formula & symmetry & theory & average distance from the Ca site to its first coordination shell [angstrom] \\
\hline
AsCa2ClI2Mg & Pm, no. 6 & r2SCAN & 2.934 \\
Ti$_2$CaO$_5$ & C2, No. 5 & HSE06 & 2.575 \\
MoCa$_3$O$_6$ & C2/m, No. 12 & HSE06 & 2.351 \\